a-InGaZnO4 (cooling rate 3 K/ps), In atom (with a share of the trapped electrons; neighbours O at 2.13, 2.15, 2.19 and 2.33 Å; nearest metal Ga at 2.73 Å; 4.96 Å from the defect) at an O vacancy holding one H (charge -1; as H on metal; the missing O was bonded to 3 Ga; nearest metals Ga at 1.9 Å, Ga at 2.4 Å, Ga at 2.5 Å, Ga at 2.7 Å and Zn at 3.4 Å); HSE06 on r2SCAN geometries (remark: such values missed their lab check, which had only other elements; a learned potential made the glass; it may ionize in a larger cell; metals trap two of the electrons, and in HSE06 such forms are almost never as stable as charge +1; the sign means little, as η is near 1); quadrupole coupling C_Q of ¹¹⁵In 149 MHz; field-gradient asymmetry η 0.96